Calculated properties

r2SCAN+rVV10 predicts that ordered Sr0.5Ca0.5TiO3 (I-42m) has a calculated band gap of 2.58 eV.
PBEsol predicts that Ga5Cd3Mg (Fmm2) (+1.2% shear, axes [100] and [001]) has a density of states within about 0.2 eV of the Fermi level of 0.360 states/eV per atom, an energy relative to the unstrained cell of 0.098 meV/atom and a shear stress of 0.162 GPa.
PBEsol+D3 predicts that CuPTe3 (P4_2/mnm) has a density of states within about 0.4 eV of the Fermi level of 0.514 states/eV per atom.
PBEsol predicts that Lu3AlO6 (Cmc21) has a mean electron mass of 0.38 m_e.